PdCu4Ag in F-43m, cubic was studied in rVV10, where its DOS within ~0.2 eV of EF equals 0.399 states/eV per atom.

Within PBEsol, Zr2PdAuGa4 in Amm2, orthorhombic is found to have a DOS within ~0.2 eV of EF of 0.496 states/eV per atom.

Within LDA, Fe3CuO in Pm-3m is found to have a DOS within ~0.2 eV of EF of 0.942 states/eV per atom, a spin polarization P close to the Fermi level of -46.54 % and a maximum site-projected spin moment of 1.911 μ_B.

Within mBEEF, PtPdNi3 in Imm2 is found to have a DOS within ~0.2 eV of EF of 0.703 states/eV per atom, a spin polarization P close to the Fermi level of -52.44 % and a maximum site-projected spin moment of 0.944 μ_B.

Within r²SCAN, Hf2Zr2CN3 in P3m1, trigonal (pressure: 3 GPa) is found to have a DOS within ~0.2 eV of EF of 0.244 states/eV per atom.

Ti7Bi in I4/mmm, tetragonal was studied in SCAN, where its DOS within ~0.2 eV of EF equals 1.215 states/eV per atom.

Within PBEsol, Ta3CoPd2Ge3 in Amm2 is found to have a DOS within ~0.2 eV of EF of 0.733 states/eV per atom.

Within PBEsol, B4N2PAs in Cm, monoclinic (at the lattice parameters of B4N2PSb) is found to have a DOS within ~0.2 eV of EF of 0.227 states/eV per atom.

Within rev-vdW-DF2, LuGaAl2O6 in P4/mmm is found to have a DOS within ~0.2 eV of EF of 0.371 states/eV per atom.

Within BEEF-vdW, Mg4PdHg2 in R-3m, rhombohedral is found to have a DOS within ~0.2 eV of EF of 0.320 states/eV per atom, a modulus of rigidity (Hill average) of 19.62 GPa, an aggregate Young's modulus Y (VRH) of 51.70 GPa, an elastic constant C11 of 81.27 GPa, an elastic constant C12 of 36.24 GPa and an elastic constant C13 of 24.41 GPa.

Zr2IrCo3Si4 in P-4m2, tetragonal was studied in PBEsol, where its DOS within ~0.2 eV of EF equals 0.538 states/eV per atom.

TaTiNb5Pd in Immm, orthorhombic (+2.4% axial strain in the [100] direction) was studied in r²SCAN, where its DOS within ~0.2 eV of EF equals 1.282 states/eV per atom, its strain-induced change in total energy equals 3.566 meV/atom and its applied uniaxial stress (σ > 0 for tension) equals 2.667 GPa.

Hf2CoCu3Al2 in P3m1, trigonal (ε = +1.6% along [11-20], all other strain components zero) was studied in PBEsol, where its DOS within ~0.2 eV of EF equals 0.536 states/eV per atom, its strain-induced change in total energy equals 2.992 meV/atom and its applied uniaxial stress (σ > 0 for tension) equals 4.031 GPa.

Within r²SCAN, V2Ir3Zn in P4/mmm, tetragonal (pressure: 1.5 GPa) is found to have a DOS within ~0.2 eV of EF of 0.851 states/eV per atom.

Within r2SCAN+SOC, Ti2WAl2 in C2/m, monoclinic (pressure: 5 GPa) is found to have a DOS within ~0.2 eV of EF of 0.644 states/eV per atom.

TiB in Pnma, orthorhombic was studied in r²SCAN, where its DOS within ~0.2 eV of EF equals 0.458 states/eV per atom, its modulus of rigidity (Hill average) equals 202.3 GPa, its aggregate Young's modulus Y (VRH) equals 462.4 GPa, its Poisson's ratio (Voigt–Reuss–Hill average) equals 0.143, its polycrystalline longitudinal sound velocity equals 10.27 km s⁻¹ and its polycrystalline shear wave velocity equals 6.633 km s⁻¹. Measurements on it find a Young's modulus of 371 GPa.

Sr2MgAg4Ga3 in P-4m2 was studied in SCAN, where its DOS within ~0.2 eV of EF equals 0.495 states/eV per atom.

TaMo2S5Te in P3m1, trigonal was studied in r2SCAN+D3(BJ), where its DOS within ~0.2 eV of EF equals 0.273 states/eV per atom, its modulus of rigidity (Hill average) equals 37.33 GPa, its aggregate Young's modulus Y (VRH) equals 91.79 GPa, its elastic constant C11 equals 207.4 GPa, its elastic constant C12 equals 57.16 GPa and its elastic constant C13 equals 13.20 GPa.

Within LDA (VWN), YPdAl5 in P4/mmm, tetragonal (+1% axial strain in the [100] direction) is found to have a DOS within ~0.2 eV of EF of 0.320 states/eV per atom.

La3Si2 in P4/mbm, tetragonal (at the lattice parameters of Pu3Si2) was studied in PBEsol, where its DOS within ~0.2 eV of EF equals 1.054 states/eV per atom.

Within BEEF-vdW, Rh5Co in P-3m1 (+1% biaxial strain in the (0001) plane) is found to have a DOS within ~0.2 eV of EF of 1.331 states/eV per atom, a spin polarization P close to the Fermi level of -8.87 % and a maximum site-projected spin moment of 1.758 μ_B.

Within r2SCAN-L, Ca4RhGa3 in Pmm2, orthorhombic is found to have a DOS within ~0.2 eV of EF of 0.594 states/eV per atom.

Within rev-vdW-DF2, PdCrS4 in P2/m, monoclinic is found to have a DOS within ~0.2 eV of EF of 0.457 states/eV per atom, a spin polarization P close to the Fermi level of 57.20 % and a maximum site-projected spin moment of 2.398 μ_B.

Within SCAN, AuPd2Sn2 in Pmma is found to have a DOS within ~0.2 eV of EF of 0.370 states/eV per atom.

Within PBEsol, TaPdNi2 in P4/mmm is found to have a DOS within ~0.2 eV of EF of 1.254 states/eV per atom and a ⟨vF⟩ of 1.975 10⁵ m/s.

Within vdW-DF-cx, Rb2K2Pb2SnSi in Amm2, orthorhombic is found to have a DOS within ~0.2 eV of EF of 0.699 states/eV per atom.

Within rMS-RPBEl, ZnSnH6 in R-3, rhombohedral (remark: doubtful) is found to have a DOS within ~0.2 eV of EF of 0.118 states/eV per atom.

Within r²SCAN, Yb3InC in Pm-3m, cubic (remark: doubtful: two programs disagree under PBEsol) is found to have a DOS within ~0.2 eV of EF of 1.391 states/eV per atom.

Al5SeP4 in R-3m, rhombohedral was studied in r²SCAN, where its DOS within ~0.2 eV of EF equals 0.116 states/eV per atom.

Within r²SCAN, Cd2Hg3S2Te3 in Imm2, orthorhombic is found to have a DOS within ~0.2 eV of EF of 0.352 states/eV per atom.

Within r²SCAN, WNi8 in I4/mmm, tetragonal (+2.4% axial strain in the [100] direction) is found to have a DOS within ~0.2 eV of EF of 1.163 states/eV per atom, a strain-induced change in total energy of 4.804 meV/atom and an applied uniaxial stress (σ > 0 for tension) of 5.554 GPa.

Within r²SCAN, Bi2PS in R-3m, rhombohedral (remark: doubtful) is found to have a DOS within ~0.2 eV of EF of 0.443 states/eV per atom.